Computed values

tetragonal PbTiO3 (P4mm), interstitial Ta / HSE (remark: a lower state may be missing; a less sure level; an unsure finite-size correction; the guest may have taken a host atom's site; this method missed its lab check on levels) / zero phonon line (hole capture at charge +4) 1.84 eV / relaxation energy (hole capture at charge +4) 0.92 eV / mean phonon energy (hole capture at charge +4) 69 meV / lower bound on the Huang Rhys factor (hole capture at charge +4) 13.4 / classical barrier to nonradiative capture (hole capture at charge +4) 0.23 eV / emission peak if radiative (hole capture at charge +4) 0.92 eV
non-crystalline InGaZnO₄, In atom (bonded to 5 O; to 6 O without the defect; 3.62 Å from the defect) at interstitial H (charge -1; as a hydroxyl; nearest metals Zn at 2.3 Å, In at 2.4 Å, Zn at 2.4 Å, Zn at 2.5 Å and Zn at 2.8 Å) / LAK on r²SCAN geometries (remark: such values missed their lab check, which had only other elements; a learned potential made the glass; it may ionize in a larger cell; metals trap two of the electrons, and in HSE06 such forms are almost never as stable as charge +1; includes a lasting rearrangement of the glass) / quadrupole coupling C_Q of ¹¹⁵In -188 MHz